Calculated properties

compound	space group	case	functional	remark	result
InBi (indium monobismuthide)	Pmmn, orthorhombic	(010) facet, 16.9 Å thick	PBEsol	-	average nearest-neighbour interatomic distance 3.152 Å; vertical distance between the film's topmost and bottommost nuclei 14.54 Å; minimum atomic pair distance r_min 3.143 Å
CoPd2Al3	P4/mmm, tetragonal	-	PET-OMat-S (machine-learned potential)	-	V/N 14 Å^3/atom
scrutinyite (plumbic oxide)	-	In substituting for Pb, 1 out of 8	PBEsol	-	total magnetic moment per cell 1.074 μB; largest atomic spin magnetic moment 0.149 μB
Ga3Al4As7	R3, rhombohedral	neutral antisite As on the Al sublattice (site 2 of 2), 28-atom supercell, referenced to the pure elements	PBEsol	-	ΔEf 2.2 eV
Sc3GaCN	P-3m1, trigonal	Zn substituting for Ga, 1 out of 6	PBEsol	-	ΔE_sub 0.7 eV
MgIrRhAl	F-43m	neutral Ir-on-Mg antisite, 32-atom cell	HISS	-	mean density of states in a window of roughly ±0.4 eV centred on EF 0.216 states/eV per atom
Ta2Ru3(110) slab	I4/mmm, tetragonal	8.9 Å thick	LDA	doubtful: it includes the strain energy of another functional's geometry	surface formation energy 2.9 J m-2
AuBiAs	P213	neutral Au-on-Bi antisite, 24-atom cell, from the pure elements	r²SCAN	-	ΔEf 0.9 eV
CsCdAs	-	(100) slab, approximately 9 Å thick, indexed in the unit cell of the ordered structure	PBEsol	-	E_vac − E_VBM 2.9 eV
Mn8N	Fm-3m	C substituting for N, 1 in 4	r²SCAN	doubtful: the cells may be in different spin or electronic states, so their differences needn't come from the stated change	ΔE_sub 0.5 eV
Sr4SeSI4	C2/m, monoclinic	-	r2SCAN+D3(BJ)	-	crystallographic density Dx 4.237 g/cm^3; average nearest-neighbour interatomic distance 3.161 Å; unit-cell parameter a 22.88 Å; length of lattice vector b 4.515 Å; unit-cell parameter c 7.822 Å; conventional-cell β 110.0 °
ordered In0.5Ga0.5As0.5Sb0.5	I2_12_12_1, orthorhombic	-	LDA	doubtful: the k-points may have missed a band edge, or a crossing of bands	theoretical highest occupied to lowest unoccupied eigenvalue gap 0.026 eV
YTaN2O(010) slab	Pmc2_1, orthorhombic	18.4 Å thick	HISS+SOC	doubtful: it includes the strain energy of another functional's geometry	surface formation energy 1.0 J m-2
MoVS2Se2	Pm	neutral Se vacancy (site 3 of 4), 24-atom cell, from the pure elements	HSE06+D3(BJ)	doubtful: it includes the strain energy of another functional's geometry	ΔEf 2.6 eV
Hf5TaC6(010) slab	C2/m, monoclinic	9.7 Å thick	HSEsol	doubtful	mean density of states in a window of roughly ±0.2 eV centred on EF 0.217 states/eV per atom
TiRu4Ge3	I4/mmm	-	r²SCAN	-	unit-cell parameter a 4.262 Å; unit-cell parameter c 12.06 Å